First-principles data

According to DFT (PBEsol), the band of the symmetric C-H stretch of CH2 bonded to C and O (the higher in wavenumber of 2 such; one mode per cell) at the reacting site after the step O-HfCl3* + glycol → O-HfCl2(OCH2CH2OH)* + HCl (earlier: HfCl4 binds at O-H and loses Cl as HCl) on alpha-cristobalite SiO$_2$ (101) surface carrying 4.9 × 10¹⁴ single silanols/cm² (cell area 1.6 nm²) (remark: not checked against measurements; another conformer than in r2SCAN+rVV10; the product may have lower forms; rough, from few k-points) has an I$_{IR}$ per cell (in-plane, x + y) of 12 km/mol.